SnGe2SeTe2 (P3m1) / PET-OMAD-S (machine-learned potential) / G_VRH: 24.83 GPa / modulus of elasticity (Hill average): 61.70 GPa / C11: 80.42 GPa / C12: 20.97 GPa / C13: 27.91 GPa / C33: 50.62 GPa
Sc2O3 (R-3c), (10-11) surface, 8.9 Å film / GGA-PBE / average nearest-neighbour interatomic distance: 2.000 Å / slab thickness d between the centres of the outermost atoms: 8.258 Å / minimum atomic pair distance r_min: 1.930 Å